DFT results

TiGeO4 (I-4m2), +2.4% isotropic strain within the (001) plane
functional: HSEsol
theoretical minimum direct energy gap: 4.137 eV

RbBrF2 (P63/mmc), -1% isotropic strain within the (0001) plane
functional: HSE06
theoretical minimum direct energy gap: 4.574 eV
strain energy: 0.310 meV/atom
direction-averaged in-plane stress σ_ip (positive for tension): -0.183 GPa